- HfZrO4 (Pc), F on O's site next to Y on Zr's site, an ordered alloy: r²SCAN complex binding energy (positive if bound) for F_O[+1] + Y_Zr[0] -> (F_O-Y_Zr)[+1] 0.28 eV, complex binding energy (positive if bound) for F_O[+1] + Y_Zr[-1] -> (F_O-Y_Zr)[0] 0.39 eV, complex binding energy (positive if bound) for F_O[-1] + Y_Zr[-1] -> (F_O-Y_Zr)[-2] 0.15 eV
- AlN (P4₂/mnm), vacancy on the N sublattice: DD-RSH-CAM (0/-1) acceptor level above the valence band 5.42 eV, (0/-1) acceptor level below the conduction band 0.71 eV, (-1/-2) double acceptor level above the valence band 5.96 eV, (-1/-2) double acceptor level below the conduction band 0.17 eV